Calculated properties

Ba3Si2Ge2 (Immm) / PBEsol / formation energy -0.56 eV per atom
Be2GeSiAs4 (Ama2) / r2SCAN / formation energy -0.24 eV per atom
Ni3In2Te2 (C2/m) / r2SCAN / formation energy -0.22 eV per atom
CaCo2Si2 (I4/mmm) / HSE06 / formation energy -0.41 eV per atom
Zr2Mo2C3 (No. 166) / HSE06 (remark: doubtful: it includes the strain energy of another functional's geometry) / formation energy -0.27 eV per atom
BaSrS2O8 (P-3m1) / r2SCAN / formation energy -2.43 eV per atom
SnGe4C (No. 8) / PET-OMAD-S (machine-learned potential) / formation energy 0.36 eV per atom
TiNiSi4 (No. 22) / r2SCAN / formation energy -0.12 eV per atom